TlLi₂CsI₄ [#115] by r²SCAN => mean atomic volume 38.1 Å3/atom